Simulation summary

FeSi-type MnSi / vdW-DF2 / site-resolved spin magnetic moment of Mn 1.01 μB [observed: ordered moment 0.4 μB (cubic B20, for Mn, helimagnetic ordered state)]